Simulation summary

formula  system  method  remark  result
wurtzite AlN with Ca on 4.17% of the cation sites and Ti on 4.17% of the cation sites  stress-free, one quasi-random Al44Ca2Ti2N48 cell  r2SCAN+rVV10  -  effective coordination number of Al 4.0; mean bond length of Al 1.894 Å; effective coordination number of Ca 4.0; mean bond length of Ca 2.223 Å; effective coordination number of Ti 4.0; mean bond length of Ti 1.922 Å
reaction [NiCl2]2(g) + 4 SiH2Cl2(g) → Ni2Si(s) + 3 SiCl4(g) + 4 H2(g)  -  RPBE//rev-vdW-DF2  this method missed its lab check, putting depositions too far uphill  electronic reaction energy -5.36 eV; reaction free energy with each gas at 1 bar (200 °C) -5.68 eV; reaction free energy with each gas at 1 bar (300 °C) -5.72 eV; reaction free energy with each gas at 1 bar (400 °C) -5.76 eV